DFT results

r2SCAN+rVV10 with HSE06 band edges predicts that R-3 Ba2BiSbO6(0001) on P63/mmc Sc2O2S(0001) (remark: this method missed its lab check) has a conduction offset (film less substrate) of -0.07 eV. r2SCAN gives the 193Ir Mössbauer spectrum of Zr3IrAu2Zn3 [P-62m] a quadrupole splitting (Ir) of 5.67 mm/s, a field gradient Vzz (Ir) of 36.8 ×10²¹ V/m² and a field gradient's asymmetry (Ir) of 0.00. r2SCAN + spin-orbit coupling predicts that electrons in Li4SrN2 [I41/amd] has a highest power factor over relaxation time (300 K) of 4.1 ×10¹⁰ W/(m K² s). r2SCAN+rVV10 predicts that the 197Au Mössbauer effect in Rb2AgAuCl6 [#139] has a quadrupole splitting (Au) of -0.61 mm/s, a field gradient Vzz (Au) of -5.80 ×10²¹ V/m² and a field gradient's asymmetry (Au) of 0.00. r2SCAN + spin-orbit coupling predicts that CB electrons in Sb2TeSe2 [#160] (remark: The undoped crystal's own electrons and holes change the coefficient by 10 μV/K or more up to 10¹⁹ per cm³ at 600 K and up to 10¹⁹ at 900 K, and the second set's often at heavier doping and lower temperature too. Those values, of which some even have their sign reversed, hang on the gap, and on giving electrons and holes the same relaxation time. r2SCAN usually makes a gap too narrow. HSE06 gives these bands a gap of 0.32 eV) has a highest power factor over relaxation time (300 K) of 12 ×10¹⁰ W/(m K² s). r2SCAN with HSE06 band edges predicts that P_N in c-BN (at the allowed chemical potentials that minimize its formation energy) has a formation energy with Fermi level in mid gap of 5.50 eV. r2SCAN + spin-orbit coupling gives ZrCo2Ga3 [#191] an orbital moments (spins along c, Zr) of -0.001 μB, an orbital moments (spins along c, Co) of 0.042 μB and an orbital moments (spins along b, Zr) of 0.007 μB. r2SCAN + spin-orbit coupling predicts that FeRhS4 [#14] has an orbital moments (spins along [1 0 −0.79], Fe) of 0.010 μB, an orbital moments (spins along [1 0 −0.79], Rh) of 0.014 μB and an orbital moments (spins along b, Rh) of 0.018 μB. r2SCAN gives the interface between NbIr and 6H-SiC(0001) an interface energy of 0.18 J/m². r2SCAN with HSE06 band edges predicts that O_i in Sr6ZrO8 [#225] (at the allowed chemical potentials that minimize its formation energy) has a formation energy with Fermi level at valence band top (charge +1) of 0.47 eV. r2SCAN+U gives CsV(SO4)2 [P-3] (at 300 K) a four phonon percent of heat carrying phonons scattering of 12 and a tunnelling percent of conductivity of 9. r2SCAN + spin-orbit coupling gives ScCrFe [C2/m] an orbital moments (spins along [0.65 0 1], Sc) of -0.001 μB, an orbital moments (spins along [0.65 0 1], Fe) of 0.049 μB, an orbital moments (spins along b, Sc) of -0.007 μB and an orbital moments (spins along b, Fe) of 0.043 μB. r2SCAN+rVV10 gives the lanthanum bismuthide (100)/trigonal germanium dioxide (10-11) interface (remark: this method failed a lab check: work of separation) a work of separation of 1.38 J/m². HSE06 gives Va_H in C12H16CaK2N12O16 [#12] (Wyckoff position 8j (0.18, 0.31, 0.17)) a transition level above valence band (+1/0) of 1.36 eV, a transition level below conduction band (+1/0) of 4.84 eV, a transition level above valence band (0/-1) of 1.83 eV and a transition level below conduction band (0/-1) of 4.37 eV. r2SCAN+rVV10 predicts that AuClF2 [#52] has a field gradient Vzz (Au) of -11.0 ×10²¹ V/m², a field gradient's asymmetry (Au) of 0.03, a quadrupole coupling size (Au) of 145 MHz and a highest NQR line (Au) of 72.8 MHz. r2SCAN shifted to the HSE06 gap gives Na3Cr2NpSe6 [#12] a refractive index at long wavelengths of 2.84, an electronic permittivity of 8.12, a refractive index at 589 nm of 2.48, a birefringence at long wavelengths of 0.533, a birefringence at 589 nm of 0.226 and an onset of direct absorption at 1 per μm of 1.36 eV. r2SCAN + spin-orbit coupling gives Cr2AsTe6 [#162] an orbital moments (spins along c, Cr) of 0.013 μB, an orbital moments (spins along c, Te) of 0.034 μB, an orbital moments (spins along [1 −1 0], Cr) of 0.003 μB and an orbital moments (spins along [1 −1 0], Te) of 0.022 μB. r2SCAN predicts that Sr2NdCu2NbO8 [I4/mcm] has a magnon bandwidth of 433 meV and a fastest magnon speed of 140 km/s. r2SCAN+U with HSE06's shift predicts that amorphous Al33Ge28Si26La13 oxide (remark: a learned potential made the glass) has a computed Tauc gap of 5.406 eV and a refractive index at 633 nm of 1.692. r2SCAN gives Hf on Al's site next to Hf on Al's site in rhombohedral LaAlO3 [R-3c] a metastable transition level above valence band (+2/+1) of 4.35 eV. r2SCAN predicts that the 193Ir Mössbauer effect in Fe2IrCu [#65] has a quadrupole splitting (Ir) of -1.56 mm/s, a field gradient Vzz (Ir) of -10.1 ×10²¹ V/m² and a field gradient's asymmetry (Ir) of 0.03. r2SCAN predicts that SrMn2AsN2 [#2] has a mean Bader basin volume (Sr) of 20.3 Å³, a mean Bader basin volume (Mn) of 12.2 Å³, a mean Bader basin volume (As) of 34.9 Å³ and a mean Bader basin volume (N) of 19.3 Å³. r2SCAN + spin-orbit coupling predicts that CB electrons in Nb2P4O15 [#4] (remark: The electrons are so heavy that they may hop rather than move in bands, which the calculation assumes) has a Seebeck coefficient at 300 K (doping 1e+21 per cm³) of -76 μV/K. r2SCAN gives NbAuAl [#187] a quadrupole coupling size (Au) of 155 MHz and a highest NQR line (Au) of 77.7 MHz.